Simulation summary

[MACE-MPA-0 (machine-learned potential)] GaIn₂SeTe₂ in P3m1, neutral v(In) center (next to 6 Te), 24-atom supercell, referenced to the pure elements: E_form = 0.5 eV
[PET-OMat-S (machine-learned potential)] CoNiSi₄ in P4/mmm, neutral v(Si) center, 24-atom supercell, referenced to the pure elements: E_form = 1.9 eV
[PBE+D3(BJ)] TaMoS4 in P-6m2, neutral Mo-on-Ta antisite, 24-atom cell, from the pure elements: E_form = 0.4 eV
[DFT-LDA] face-centered cubic La, neutral v(La) center, 36-atom supercell, referenced to the pure elements (remark: doubtful: it includes the strain energy of another functional's geometry): E_form = 1.7 eV
[DFT (PBEsol)] LiAlNi4Se8 in I-4m2, neutral Se-on-Ni antisite, 28-atom cell, from the pure elements: E_form = 1.5 eV
[DFT (PBEsol)] Cl₂ITl₃ in P-6m2, neutral v(I) center, 24-atom supercell, referenced to the pure elements: E_form = 3.0 eV
[MS2] NRuTa in P4/nmm, neutral Ru(Ta) center, 24-atom supercell, referenced to the pure elements (remark: doubtful: it includes the strain energy of another functional's geometry): E_form = 4.0 eV
[r2SCAN+rVV10] C₃GeSi₄ in Amm2, neutral Cᵢ center, 48-atom supercell, referenced to the pure elements (remark: doubtful: it includes the strain energy of another functional's geometry): E_form = 2.0 eV
[rSCAN] Pb₄SnTe₅ in C2/m, neutral Sn(Te) center (next to 5 Pb and 1 Sn), 30-atom supercell, referenced to the pure elements (remark: doubtful: it includes the strain energy of another functional's geometry): E_form = 1.8 eV
[r2SCAN+rVV10] SiSn in Cm, neutral v(Si) center (site 2 of 5), Sn-rich environment, 30 atoms per supercell (remark: doubtful: it includes the strain energy of another functional's geometry): E_form = 2.3 eV
[PET-OMat-S (machine-learned potential)] sphalerite (SZn), neutral v(Zn) center, Zn-rich environment, 32 atoms per supercell: E_form = 4.2 eV
[DFT-LDA] MoN₂Ta in Pmm2, neutral Oᵢ center, 32-atom supercell, referenced to the pure elements (remark: doubtful: it includes the strain energy of another functional's geometry): E_form = 2.6 eV
[optB88-vdW] CNb₂P MAX phase, neutral v(Nb) center, 32-atom supercell, referenced to the pure elements (remark: doubtful: it includes the strain energy of another functional's geometry): E_form = 3.4 eV
[DFT (PBEsol)] CdZnO2 in R3m, neutral O interstitial, 28-atom cell, from the pure elements: E_form = 0.9 eV
[DFT (PBE)] HfZr2TiO8 in I-4, neutral Zr interstitial, 24-atom cell, from the pure elements: E_form = 2.3 eV
[revPBE] Al₃As₅In₂ in Cm, neutral v(As) center (site 1 of 5), 30-atom supercell, referenced to the pure elements (remark: doubtful: it includes the strain energy of another functional's geometry): E_form = 3.6 eV
[PET-MAD-S 1.6 (machine-learned potential)] GeSiW in Amm2, neutral Si(Ge) center (next to 2 Ge, 3 Si and 5 W), 24-atom supercell, referenced to the pure elements: E_form = -0.6 eV
[rVV10] MoSe₃TeW in Cm, neutral v(Mo) center (next to 4 Se and 2 Te), 24-atom supercell, referenced to the pure elements: E_form = 3.7 eV
[r2SCAN meta-GGA] C₃Hf₂N₃Ti₄ in Cm, neutral v(Hf) center (next to 2 C and 4 N), 36-atom supercell, referenced to the pure elements: E_form = 5.0 eV
[DFT (PBEsol)] KNa4Cl5 in Immm, neutral Na vacancy (site 1 of 2), 30-atom cell, from the pure elements: E_form = 4.9 eV
[DFT (PBE)] antifluorite GeMg₂ in Fm-3m, neutral Bᵢ center, Mg-rich environment, 24 atoms per supercell (remark: doubtful: it includes the strain energy of another functional's geometry): E_form = 3.1 eV
[DFT (PBE)] GaGeTe, neutral v(Te) center in a sheet, 24-atom supercell, referenced to the pure elements (remark: doubtful: it includes the strain energy of another functional's geometry): E_form = 2.3 eV
[DFT (PBEsol)] CaI₆Mg₂, neutral v(I) center (next to 3 Mg) in a sheet, 27-atom supercell, referenced to the pure elements: E_form = 3.5 eV
[DFT (PBEsol)] As₃Ga₂In₃Sb₂ in Cm, neutral v(In) center (next to 1 As and 3 Sb), 30-atom supercell, referenced to the pure elements (remark: doubtful): E_form = 1.4 eV
[DFT (PBEsol)] kesterite Cu₂S₄SnZn, neutral v(Cu) center (site 2 of 2), 32-atom supercell, referenced to the pure elements: E_form = 0.9 eV
[r2SCAN+rVV10] FeI₂ in P-3m1, neutral v(I) center, I-rich environment, 24 atoms per supercell (remark: doubtful: it includes the strain energy of another functional's geometry): E_form = 1.6 eV
[vdW-DF-cx] AlGa₃O₆ in Cm, neutral v(O) center (site 5 of 6), 30-atom supercell, referenced to the pure elements (remark: doubtful: it includes the strain energy of another functional's geometry): E_form = 5.0 eV
[MACE-MPA-0 (machine-learned potential)] BaSrTi2O6 in P4/mmm, neutral Ti vacancy, 30-atom cell, from the pure elements: E_form = 13.7 eV
[PET-OMat-S+D3(BJ) (machine-learned potential)] MoS₈W₃ in P-6m2, neutral Moᵢ center, 48-atom supercell, referenced to the pure elements: E_form = 2.0 eV
[DFT (PBE)] CuAu-I-type MnPd, neutral Mn(Pd) center, Pd-rich environment, 32 atoms per supercell: E_form = 1.8 eV
[PET-MAD-S 1.6 (machine-learned potential)] SnGe in F-43m, neutral F interstitial, 32-atom cell, Sn-rich: E_form = -2.1 eV
[SevenNet-l3i5 (machine-learned potential)] BrHfN, neutral v(Hf) center in a sheet, 24-atom supercell, referenced to the pure elements: E_form = 9.9 eV